monoclinic HfO2 (P21/c), In on Hf's site next to interstitial Cu, charge 0 | DFT-r2SCAN | Bader charge of Hf (one atom 3.2 Å from the defect's centre): 2.65 e | Bader charge of O (one atom 3.2 Å from the defect's centre): -1.35 e | Bader charge of Hf (one atom 3.4 Å from the defect's centre): 2.63 e | Bader charge of O (one atom 3.5 Å from the defect's centre): -1.37 e | Bader charge of Hf (one atom 3.7 Å from the defect's centre): 2.61 e | Bader charge of O (one atom 5.4 Å from the defect's centre): -1.35 e